DFT results

Calculations on the CsCl-type NiAl Σ3 (111)[1-10] symmetric tilt boundary with Mo replacing Ni (solute coverage 1.76 atoms/nm²) with r2SCAN meta-GGA (remark: not checked against measurements) yield a segregation energy from the same sort of site in bulk NiAl (negative if bound) at the most stable site of -0.27 eV.